Computed values

r2SCAN+rVV10 run on polar o-HfO₂ with 6.25% of the cations replaced by Sr and 3.12% of the O sites left vacant as compensation, 0 GPa, one Hf₃₀Sr₂O₆₂ quasirandom supercell, lowest of the unconstrained ferroelectric switching paths found, 32 formula units (remark: not checked against measurements) finished: switching barrier E_b = 22.9 meV per formula unit
LDA run on polar orthorhombic (Pca21) HfO2 with Ti on 6.25% of the cation sites, (111) film at -1% biaxial strain, one quasi-random Hf30Ti2O64 cell, uniform polarization reversal with oxygen crossing the cation planes, through Pbcm (remark: not checked against measurements) finished: switching barrier E_b = 142.2 meV per formula unit, total energy change on polarization reversal with the dopant configuration frozen = -1.4 meV per formula unit, ferroelectric polarization P_s along c, half of the total reversal 2P_s = 66.4 μC cm⁻²
HSE06 on r2SCAN+rVV10 geometries run on polar o-ZrO₂ with 6.25% of the cations replaced by Y and 1.56% of the O sites left vacant as compensation, (111) film, equibiaxial strain +2%, one SQS realization (Zr₃₀Y₂O₆₃), lowest unconstrained path found for polarization switching in 32 f.u. (remark: not checked against measurements) finished: switching barrier E_b = 7.8 meV per formula unit
HSE06 on r2SCAN+rVV10 geometries run on La-substituted wurtzite GaN (8.33% cation-site substitution), (0001) film, equibiaxial strain -1%, one SQS realization (Ga₄₄La₄N₄₈), lowest unconstrained path found for polarization switching in 48 f.u. (remark: not checked against measurements) finished: switching barrier E_b = 79.1 meV per formula unit
LDA run on La-substituted wurtzite Al₀.₇₅Sc₀.₂₅N (16.7% cation-site substitution), (0001)-oriented film at -1% epitaxial strain, biaxial, one Al₂₈Sc₁₂La₈N₄₈ special quasirandom structure, uniform switching through the hexagonal layered (h-BN-type) phase (remark: not checked against measurements) finished: switching barrier E_b = 322.6 meV per formula unit, total energy change on polarization reversal with the dopant configuration frozen = -7.1 meV per formula unit, ferroelectric polarization P_s along c, half of the total reversal 2P_s = 109.6 μC cm⁻²
LDA run on polar orthorhombic (Pca21) ZrO2 with Y on 6.25% of the cation sites and Nb on 6.25% of the cation sites, (001) film at -2% biaxial strain, one quasi-random Zr28Y2Nb2O64 cell, uniform polarization reversal with oxygen crossing the cation planes, through Pbcm (remark: not checked against measurements) finished: switching barrier E_b = 117.1 meV per formula unit, total energy change on polarization reversal with the dopant configuration frozen = 0.1 meV per formula unit, ferroelectric polarization P_s along c, half of the total reversal 2P_s = 65.9 μC cm⁻²
PBEsol run on polar o-Hf₀.₅Zr₀.₅O₂ with 6.25% of the cations replaced by Y and 1.56% of the O sites left vacant as compensation, (001)-oriented film at +1% epitaxial strain, biaxial, one Hf₁₅Zr₁₅Y₂O₆₃ special quasirandom structure, uniform switching in which polar layers become spacers and vice versa (remark: not checked against measurements) finished: switching barrier E_b = 30.0 meV per formula unit, total energy change on polarization reversal with the dopant configuration frozen = 13.7 meV per formula unit, ferroelectric polarization P_s along c, half of the total reversal 2P_s = 45.8 μC cm⁻²
LDA run on polar orthorhombic (Pca21) ZrO2 with Ba on 3.12% of the cation sites and compensating vacancies on 1.56% of the O sites, (111) film at -3% biaxial strain, one quasi-random Zr31BaO63 cell, lowest unconstrained path found for polarization reversal in 32 formula units (remark: not checked against measurements) finished: switching barrier E_b = 18.6 meV per formula unit
PBEsol run on polar o-ZrO₂ with 9.38% of the cations replaced by Ba and 4.69% of the O sites left vacant as compensation, stress-free, one Zr₂₉Ba₃O₆₁ SQS, homogeneous ferroelectric reversal, oxygen shifting across the cation planes via the Pbcm phase (remark: not checked against measurements; the polar phase is strongly distorted; includes an atom's hop to another site) finished: switching barrier E_b = 97.9 meV per formula unit, total energy change on polarization reversal with the dopant configuration frozen = -14.6 meV per formula unit, ferroelectric polarization P_s along c, half of the total reversal 2P_s = 67.8 μC cm⁻²
r2SCAN run on Hf₀.₅Zr₀.₅O₂ (Pca2₁) doped with Ce at 9.38% of the cation sublattice, fully relaxed at zero stress, one Zr₁₅Hf₁₄Ce₃O₆₄ special quasirandom structure, uniform switching path that exchanges the polar and spacer layers (remark: not checked against measurements; another path to the same state is lower) finished: switching barrier E_b = 58.7 meV per formula unit
r2SCAN run on polar o-HfO₂ with 6.25% of the cations replaced by Lu and 1.56% of the O sites left vacant as compensation, fully relaxed at zero stress, one Hf₃₀Lu₂O₆₃ special quasirandom structure, uniform switching path that exchanges the polar and spacer layers (remark: not checked against measurements; another path to the same state is lower) finished: switching barrier E_b = 72.4 meV per formula unit
HSE06 on r2SCAN+rVV10 geometries run on Hf₀.₅Zr₀.₅O₂ in the polar orthorhombic Pca2_1 structure with Gd replacing 12.5% and Ce replacing 6.25% of the cations, charge-balanced by vacancies on 3.12% of the O sites, 0 GPa, one Hf₁₃Zr₁₃Gd₄Ce₂O₆₂ quasirandom supercell, lowest of the unconstrained ferroelectric switching paths found, 32 formula units (remark: not checked against measurements; the polar phase is strongly distorted; a more distorted form of the stress-free polar phase is lower) finished: switching barrier E_b = 72.7 meV per formula unit